Task: estimate the r2SCAN+rVV10//rev-vdW-DF2 result for the splitting of surface-bound AlH(CH3)2 into surface-bound Al(CH3)2 and H on the Al/Sc-terminated (111) face of Al3Sc already carrying 16.4 adsorbed aluminum atoms per square nanometer (cell cross-section 1.16 nm^2) (remark: the same calculation in rev-vdW-DF2 missed its lab check on clean surfaces' barriers; the barrier may be too high, as the path starts above the reactants' lowest state; counts from the reactant's rearranged layer; the clean surface was searched harder than the layer).
Answer: ΔΔE_TS (covered − clean, each vs. gas phase) 0.72 eV

Task: estimate the r2SCAN+rVV10//rev-vdW-DF2 result for acac loss from adsorbed MoO2(acac), giving MoO2* + acac*, on Mo(110) (acac: acetylacetonate) (remark: this method puts whole depositions too far uphill).
Answer: energy change of the surface reaction, each species adsorbed on its own -0.35 eV

Q: What does PBEsol (partly with r2SCAN force constants) + T-matrix and Boltzmann transport give for H on As's site in zinc-blende GaAs in F-43m (charge +2, H relaxed off the site, no free-carrier scattering, 1e20 defects/cm³) (remark: the same calculation in r2SCAN missed its lab check on dopants that give free carriers; the defect's scattering is probably a little low; rough, as an atom is too loosely held to be harmonic)?
A: The κ_lat at 300 K with the defect modeled as a pure force-constant perturbation is 11.5 W/(m K).

Task: estimate the HSE06 on r2SCAN geometries result for an O atom (bonded to 1 In, 1 Ga and 2 Zn; 3.19 Å from the defect) at interstitial H (charge -1; as a hydroxyl; nearest metals In at 2.5 Å, Ga at 2.6 Å, Ga at 2.7 Å, In at 2.8 Å and Ga at 2.9 Å) in a-InGaZnO4 (remark: such values missed their lab check; a learned potential made the glass; metals trap two of the electrons, and in HSE06 such forms are almost never as stable as charge +1; the sign means little, as η is near 1).
Answer: C_Q (e²qQ/h) of ¹⁷O 4.10 MHz

Task: estimate the r2SCAN+rVV10 result for the reaction Si-N + CH3OH → Si-OCH3 + H-N of one molecule with one Si-N bond in amorphous SiCN:H dielectric whose H atomic fraction is 39% (represented by Si36N22C28H54) (at one 1.77 Å bond picked for a low transition state, with the attacked Si bonded to 2 N and 2 C, and the leaving N to 1 H and 2 Si at angles of 116° and 118° to the bond, with the molecule beside it, before it reacts) (remark: the glass is a bond-switching model).
Answer: Si–N distance (attacked atom to leaving atom) 1.78 angstrom, Si(attacked)–O(molecule) distance 4.04 angstrom, distance d(O–H) between the molecule's O and the H being transferred 0.98 angstrom and internuclear distance r from the migrating H to the leaving-group N 2.07 angstrom

Task: estimate the one-shot HSE06 on r2SCAN+rVV10 orbitals and geometries result for an isolated slab with 5 metal-atom layers built from bulk P42/nmc Hf0.5Zr0.5O2 in the (001) orientation (indices in the a, b, c = 3.6, 3.6, 5.2 Å setting, Hf/Zr alternating plane by plane, adsorbate-free) (remark: not checked against measurements).
Answer: surface energy per unit area (mean of both faces) 1.29 J/m², excess energy over the monoclinic bulk crystal (space group P21/c) 538.5 meV per cation and E(parent bulk) − E(monoclinic P21/c bulk) 125.5 meV per cation

Q: What does r2SCAN+rVV10 give for single Ga atom on free-standing monolayer 1H-MoS2 with a V_MoS3 vacancy complex (one Mo and three neighbouring S, cut from the upper face) (as adsorbed, incident from above) (remark: this method missed its lab check)?
A: The height relative to the layer mid-plane (negative below) is 2.62 angstrom.

Task: estimate the r2SCAN+rVV10 result for (111)-oriented polar orthorhombic Hf0.5Zr0.5O2 (space group Pca2_1) between short-circuited (0001)-oriented ruthenium electrodes (6 cation planes thick, ordered alloy, hcp Ru strained to fit the film, abrupt single-domain model, polarization counted from cubic fluorite, with 1/2 H added for each outermost cation at its top interface) (remark: not checked against measurements).
Answer: difference in average electron barrier height of the two interfaces (polarization up minus down) -0.08 eV, [E(P↑) − E(P↓)]/A -0.21 J/m² and top-electrode voltage that equalises the energies of the two polarisation states (to first order) 0.31 V

Task: estimate the r2SCAN on r2SCAN+rVV10 geometries result for a C atom (in C7H19HfN2O; bonded to 2 H, N and C; one of 2 alike) of the adsorbed product of the step O-Hf(NEtMe)3* + MeOH → O-Hf(NEtMe)2(OMe)* + HNEtMe (earlier: Hf(NEtMe)4 binds at O-H and loses NEtMe as HNEtMe) on SiO2(101) (α-cristobalite, single SiOH: 4.9 nm⁻²) (coverage 0.61 × 10¹⁴ cm⁻²) (remark: the product may have lower forms).
Answer: ground-state partial charge on C from Bader analysis 0.46 e, Bader charge of C with the core hole (hole charge included) -0.72 e, screening electrons gained by the adsorbate with the core hole (Bader count, which overstates charge transfer) 0.07 and range of initial-state C 1s core-level shifts among like atoms (max − min) 0.14 eV

Q: What does ωB97X-D3(BJ) give for an intermediate of the gas-phase ligand exchange AlCl3 + Al(CH3)3 → Al(CH3)Cl2 + Al(CH3)2Cl (singlet, with both the old and the new bonds)?
A: The d(Al–Cl) for the bond broken by the reaction is 2.23 angstrom, the Mayer bond order of the Al–Cl bond broken in the reaction is 0.74, the d(Al–C) for the bond broken by the reaction is 2.17 angstrom, the Mayer bond order of the Al–C bond broken in the reaction is 0.52, the d(Al–C) for the bond formed by the reaction is 2.05 angstrom and the MBO of the Al–C bond that forms in the reaction is 0.74.

Task: estimate the ωB97M(2)//PBE0-D3(BJ) result for the gas-phase reaction GeCl3(NHEt) → GeHCl3 + HN=CHMe (remark: not checked against measurements).
Answer: enthalpy of reaction at 298 K 114.4 kJ/mol

Task: estimate the r2SCAN result for the Σ7 (111) twist grain boundary in fluorite CoSi2 (remark: not checked against measurements; may include another fault beside the boundary; a lower structure may exist).
Answer: reversible work of separation into plain, relaxed crystal faces 2.16 J/m²